LAK ΔSCF on r²SCAN geometries predicts that an In atom (with a share of the trapped electrons; neighbours O at 2.32, 2.37 and 2.51 Å; nearest metal Zn at 3.05 Å; 3.56 Å from the defect) at interstitial H (charge -1; as a hydroxyl; nearest metals Ga at 2.4 Å, In at 2.6 Å, Ga at 2.7 Å, Zn at 2.8 Å and In at 3.3 Å) in amorphous InGaZnO4 (remark: not checked against measurements; a learned potential made the glass; it may ionize in a larger cell; metals trap two of the electrons, and in HSE06 such forms are almost never as stable as charge +1; without the cell's charged background, about 0.2 eV higher per unit of positive charge) has an In 3d XPS binding energy shift vs. the mean over In atoms in the defect-free film of -0.24 eV.